First-principles data

Within r²SCAN, ThCo2B2 (I4/mmm) is found to have a density of 9.80 g/cm³, an energy above competing phases of -70 meV/atom, a cohesive energy of 6.03 eV/atom and a states at Fermi level of 0.33 per eV per atom.
hexagonal potassium vanadium bromide KVBr3 (P63/mmc, No. 194) was studied in r2SCAN+U+rVV10, where its density equals 3.79 g/cm³ and its energy above competing phases equals 19 meV/atom.
Within PBE, cubic rhodium phosphide RhP3 (Im-3, No. 204) is found to have a density of 4.97 g/cm³, a cohesive energy of 4.66 eV/atom and a states at Fermi level of 0.07 per eV per atom. When it is measured, the density is 5.16 g/cm³ (CoAs3 type).
Within r2SCAN+rVV10, cubic Mn-Zr-Sn compound Mn2ZrSn (Fm-3m, No. 225) is found to have a density of 7.61 g/cm³, an energy above competing phases of 90 meV/atom, a cohesive energy of 4.33 eV/atom and a states at Fermi level of 0.56 per eV per atom.
Ca2VO4 (Cmce) (no spin) was studied in r²SCAN, where its density equals 3.94 g/cm³, its cohesive energy equals 5.92 eV/atom and its states at Fermi level equals 0.691 per eV per atom.
Within r²SCAN, monoclinic indium osmium oxide InOsO4 (P21/c, No. 14) is found to have a density of 8.64 g/cm³, an energy above competing phases of 1 meV/atom and a cohesive energy of 5.05 eV/atom.
Within r2SCAN+rVV10, orthorhombic potassium iron selenide KFe4Se4 (Amm2, No. 38) is found to have a density of 4.58 g/cm³, an energy above competing phases of 11 meV/atom and a cohesive energy of 4.07 eV/atom.
Within r2SCAN+U, Li3FeF6 (R-3) is found to have a density of 3.05 g/cm³ and an energy above competing phases of 18 meV/atom.